DFT results

1. wurtzite ZnO [P63mc], Cu on Zn's site next to Li on Zn's site, charge -1, spin 1/2, about Cs symmetry, nucleus: Zn with 4 O at 1.94 to 1.99 Å, 3.13 Å from the atom with the most spin, mean of 2 alike: PBEsol on HSE06 geometries (remark: the isotropic part lacks core polarization) ⁶⁷Zn Fermi contact parameter a -6.02 MHz, Zn-67 anisotropic HFCC A_dip (A∥ = A_iso + 2A_dip) -0.81 MHz